DFT results

Q: What does rev-vdW-DF2 give for Mo(N(CH3)2)2 adsorbed on Si-terminated tetragonal MoSi2(112) (remark: this method missed its lab check)?
A: The formation energy relative to Mo(s), CH4(g), NH3(g) and H2(g) is 1.38 eV.

Task: estimate the RPBE//r²SCAN+rVV10 result for the removal of one surface atom as Ru(g) on ruthenium (0001) surface, bare before adsorption, with 1.3 × 10¹⁴ Cl atoms/cm² adsorbed (lateral cell area of 0.76 nm²) (remark: not checked against measurements; an upper bound).
Answer: removal energy of the most easily removed site found, with surface species providing any ligands 7.31 eV